rev-vdW-DF2 predicts that CH3 adsorbed on Al-terminated Al3Ti(110) precovered with 5.7 Al(CH3) per nm² (1.4 nm² cell) (remark: the layer rearranges into a lower form than its reference; the search may have missed a lower arrangement of the layer) has a shortest bond from adsorbate C to surface Al of 2.04 Å and a longest C-H bond length within the adsorbate of 1.11 Å.